DFT results

ωB97M-V//PBE0-D3(BJ) predicts that the gas-phase reaction ZrCl3(OMe) → ZrCl2(OMe) + Cl (remark: not checked against measurements) has a bond dissociation enthalpy at 298 K of 484.7 kJ/mol, a Gibbs energy of reaction at 298 K and 1 bar of 439 kJ/mol, a Gibbs energy of reaction at 500 K and 1 bar of 407 kJ/mol and a Gibbs energy of reaction at 700 K and 1 bar of 375 kJ/mol.
CCSD(T)//PBE0-D3(BJ) gives the gas-phase reaction Si(SiMe3)(OMe)3 → Si(OMe)3 + SiMe3 a bond dissociation enthalpy at 298 K of 343.0 kJ/mol.
CCSD(T)//PBE0-D3(BJ) gives the gas-phase reaction SbMe2(tBu) → SbMe2 + tBu a bond dissociation enthalpy at 298 K of 222.9 kJ/mol.
PBE0-D3(BJ) predicts that the gas-phase reaction Fe(thd)3 → Fe(thd)2 + thd (thd: 2,2,6,6-tetramethyl-3,5-heptanedionato) (remark: not checked against measurements; a ground state's spin is unsure) has a bond dissociation enthalpy at 298 K of 236.0 kJ/mol and a reaction entropy at 298 K and 1 bar of 232 J/(mol K).